Computed values

Task: estimate the HSE06 on r2SCAN geometries result for an O atom (bonded to 1 Ga and 2 Zn; 3.12 Å from the defect) at interstitial H (charge -1; as H on metal; nearest metals Ga at 1.8 Å, Zn at 1.8 Å, Zn at 2.0 Å, Ga at 2.7 Å and In at 3.5 Å) in non-crystalline InGaZnO₄ formed by cooling at 270 kelvin per picosecond (remark: such values missed their lab check; a learned potential made the glass; usually not the lowest form at this charge).
Answer: ¹⁷O QCC (C_Q) 5.58 MHz

Task: estimate the r2SCAN with semicore states result for an O atom (bonded to 1 Ga and 2 Zn at 1.80 to 1.93 Å) (the highest in coupling of 3 such) in amorphous Ga-Zn-O with Ga:Zn = 2:1 (melt-quench model no. 2, without defects) (remark: such values missed their lab check; a learned potential made the glass).
Answer: ¹⁷O QCC (C_Q) 5.85 MHz

Q: What does r2SCAN give for an O atom (bonded to 4 In at 2.17 to 2.47 Å) in amorphous In-Ga-O with In:Ga = 2:1 (melt-quench model no. 1, without defects) (remark: such values missed their lab check; a learned potential made the glass)?
A: The ¹⁷O QCC (C_Q) is -2.08 MHz and the quadrupolar asymmetry parameter η_Q is 0.45.

Task: estimate the r2SCAN result for an O atom (bonded to 2 In, 1 Ga and 1 Zn; 3.35 Å from the defect) at interstitial H (charge +1; as a hydroxyl; nearest metals Zn at 2.3 Å, Zn at 2.5 Å, Zn at 2.5 Å, In at 2.6 Å and In at 2.7 Å) in amorphous In-Ga-Zn oxide (In:Ga:Zn = 3:1:2) (remark: such values missed their lab check; a learned potential made the glass).
Answer: ¹⁷O QCC (C_Q) 2.28 MHz and quadrupolar asymmetry parameter η_Q 0.55

Task: estimate the r2SCAN result for an O atom (bonded to 4 In; 3.76 Å from the defect) at interstitial H (charge +1; as a hydroxyl; nearest metals Zn at 2.5 Å, In at 2.7 Å, In at 2.8 Å, In at 3.2 Å and In at 3.2 Å) in amorphous In-Ga-Zn oxide (In:Ga:Zn = 2:1:1) (remark: such values missed their lab check; a learned potential made the glass).
Answer: ¹⁷O QCC (C_Q) 3.59 MHz and quadrupolar asymmetry parameter η_Q 0.50

Task: estimate the LAK on r2SCAN geometries result for an O atom (bonded to 2 In and 1 Ga; 3.86 Å from the defect) at interstitial H (charge -1; as a hydroxyl; nearest metals In at 2.6 Å, In at 2.6 Å, In at 2.8 Å, Zn at 3.1 Å and In at 3.2 Å) in amorphous 2:2:1 indium-gallium-zinc oxide (remark: such values missed their lab check; a learned potential made the glass; metals trap two of the electrons, and in HSE06 such forms are almost never as stable as charge +1; includes a lasting rearrangement of the glass; the sign means little, as η is near 1).
Answer: ¹⁷O QCC (C_Q) -3.50 MHz

Q: What does HSE06 on r2SCAN geometries give for an O atom (bonded to 4 Zn; 3.52 Å from the defect) at an O vacancy (charge 0; the missing O was bonded to 4 Zn; nearest metals Zn at 1.6 Å, Zn at 1.7 Å, Zn at 1.7 Å, Zn at 1.9 Å and Zn at 3.7 Å) in amorphous Ga-Zn-O with Ga:Zn = 1:5 (remark: such values missed their lab check; a learned potential made the glass)?
A: The ¹⁷O QCC (C_Q) is -3.24 MHz.

Q: What does r2SCAN give for an O atom (bonded to 3 Ga; 3.17 Å from the defect) at an O vacancy holding one H (charge +1; as H on metal; the missing O was bonded to 1 In and 2 Ga; nearest metals Zn at 2.0 Å, In at 2.3 Å, Ga at 2.7 Å, Ga at 3.1 Å and Ga at 3.4 Å) in amorphous 1:4:1 indium-gallium-zinc oxide (remark: such values missed their lab check; a learned potential made the glass; includes a lasting rearrangement of the glass)?
A: The ¹⁷O QCC (C_Q) is 6.51 MHz and the quadrupolar asymmetry parameter η_Q is 0.06.

Q: What does HSE06 on r2SCAN geometries give for an O atom (bonded to 1 In and 2 Ga; 3.91 Å from the defect) at an O vacancy holding one H (charge -1; as H on metal; the missing O was bonded to 1 In and 2 Ga; nearest metals Ga at 1.8 Å, Ga at 1.8 Å, In at 2.1 Å, Ga at 3.6 Å and Ga at 3.6 Å) in amorphous 2:3:1 indium-gallium-zinc oxide (remark: such values missed their lab check; a learned potential made the glass; it may ionize in a larger cell; metals trap two of the electrons, and in HSE06 such forms are almost never as stable as charge +1)?
A: The ¹⁷O QCC (C_Q) is 6.51 MHz.

Q: What does r2SCAN give for an O atom (bonded to 1 In, 1 Ga and 1 Zn; 3.30 Å from the defect) at an O vacancy (charge +2; the missing O was bonded to 2 In, 1 Ga and 1 Zn; nearest metals In at 2.3 Å, In at 2.3 Å, Zn at 2.5 Å, Ga at 2.9 Å and In at 3.3 Å) in amorphous In-Ga-Zn oxide (In:Ga:Zn = 5:1:3) (remark: such values missed their lab check; a learned potential made the glass; the structure isn't a minimum in HSE06; includes a lasting rearrangement of the glass)?
A: The ¹⁷O QCC (C_Q) is 4.85 MHz and the quadrupolar asymmetry parameter η_Q is 0.69.

Q: What does r2SCAN give for an O atom (bonded to 1 In and 3 Zn; 3.91 Å from the defect) at interstitial H (charge +1; as a hydroxyl; nearest metals Zn at 2.5 Å, Zn at 2.5 Å, Zn at 2.5 Å, Zn at 2.6 Å and Zn at 2.7 Å) in amorphous In-Zn oxide (In:Zn = 1:5) (remark: such values missed their lab check; a learned potential made the glass)?
A: The ¹⁷O QCC (C_Q) is 2.78 MHz and the quadrupolar asymmetry parameter η_Q is 0.44.

Task: estimate the HSE06 on r2SCAN geometries result for an O atom (bonded to 3 In and 1 Zn at 2.01 to 2.27 Å) in amorphous In-Zn-O with In:Zn = 5:1 (melt-quench model no. 1, without defects) (remark: such values missed their lab check; a learned potential made the glass).
Answer: ¹⁷O QCC (C_Q) -2.73 MHz